compound; space group; theory; result; measured
Sc2AgZn16; R3m; r²SCAN; bulk modulus 99 GPa; -
manganese(III) fluoride (MnF₃); P4₂/mnm; r²SCAN+U; energy of formation -2.73 eV/atom; MnF3 (C2/c): formation enthalpy -1071.1 kJ/mol (298 K)
NbMn4Sn; F-43m; r²SCAN; calculated band gap with spin-orbit coupling 0.00 eV; -
silver telluride (Ag₂Te); P42₁2; r²SCAN+rVV10; "states at the Fermi level per eV per atom of its element (Ag 4d) 0.004; states at the Fermi level per eV per atom of its element (Te 5s) 0.00; states at the Fermi level per eV per atom of its element (Te 5p) 0.018"; -
A15 Nb₃In; -; r²SCAN; "mean Bader charge (Nb) 0.26 e; mean Bader charge (In) -0.79 e"; -
YFe₂Si₂; I4/mmm; r²SCAN; "permittivity at 633 nm (ε1) 1.3; permittivity at 633 nm (ε2) 16"; -
Ca₂Zn₅Ge₃; P4̄m2; r²SCAN; "electrons per atom (filled shells, Zn 3d) 10; band centre from the Fermi level (filled shells, Zn 3d) -7.50 eV; electrons per atom (filled shells, Ge 4s) 1.6; band centre from the Fermi level (filled shells, Ge 4s) -8.75 eV; electrons per atom (filled shells, Ge 4p) 3.3; band centre from the Fermi level (filled shells, Ge 4p) -3.68 eV"; -
C₁₄H₁₂CuN₂O₁₀; P1̄; r²SCAN+rVV10; "field gradient Vzz (Cu) -11.0 ×10²¹ V/m²; field gradient's asymmetry (Cu) 0.34; quadrupole coupling size (Cu) 58.3 MHz; highest NQR line (Cu) 29.7 MHz"; -
NaIn₄I₅; I4/m; r²SCAN+rVV10; volume 39.2 Å³/atom; -
BaTiTeO₆; P3̄1c; r²SCAN; "mean Bader charge (Ba) 1.72 e; mean Bader charge (Ti) 2.35 e; mean Bader charge (Te) 3.42 e; mean Bader charge (O) -1.25 e"; -
Y₂CdF₈; C2/m; r²SCAN shifted to the HSE06 gap; "refractive index at long wavelengths 1.58; electronic permittivity 2.50; refractive index at 589 nm 1.59; birefringence at long wavelengths 0.032; birefringence at 589 nm 0.033; Abbe number 90"; -
Ti₆Ni₂N; C2/m; r²SCAN; elastic constant (C46) 8.0 GPa; -
YPdZnSi₂; I4̄m2; r²SCAN; "colour CIELAB (L*) 75; colour CIELAB (a*) 7; colour CIELAB (b*) 2; colour CIELAB (C*) 7"; -
YZrSi₂; Amm2; r²SCAN; bulk modulus 116 GPa; -
BaIrCuGa₂; P4/mmm; r²SCAN; "colour CIELAB (L*) 69; colour CIELAB (a*) 0.00; colour CIELAB (b*) -4; colour CIELAB (C*) 4"; -
Sr2HfVO6; C2/m; r²SCAN+U shifted to the HSE06 gap; "refractive index at long wavelengths 2.11; electronic permittivity 4.44; refractive index at 589 nm 2.18; birefringence at long wavelengths 0.087; birefringence at 589 nm 0.113; onset of direct absorption at 1 per μm 2.55 eV"; -